Computed values

monoclinic Zr4HfVN6 (space group C2/m) / PET-OMat-S (machine-learned potential) / bulk modulus B0 145 GPa